When the reaction Ru(tmm)(CO)3 → Ru(tmm)(CO)2* + CO* (Ru(tmm)(CO)3 = tricarbonyl(trimethylenemethane)ruthenium) at a full inhibitor layer of 1-hexene (bound by BuCHCH2 → C6H11* + ½ H2; 4.4 per nm²) on Ru (0001), bare (1.57 nm² cell, gas at 10 Pa) is calculated with transition-state theory on r²SCAN+rVV10 (remark: not checked against measurements; an unconfirmed saddle; the inhibitors move aside, over an unknown barrier; the top may be a constrained point on the way into the layer; with estimated vibrations), the Arrhenius activation energy of the reaction from the adsorbed state (250 °C) is 0.45 eV, the log10 of the rate constant of the reaction from the adsorbed state in s⁻¹ (250 °C) is 8.1, the log10 of the reverse rate constant in s⁻¹ (250 °C) is 10.5 and the log10 of the forward rate per site in s⁻¹, ignoring the reverse reaction (250 °C) is -1.1.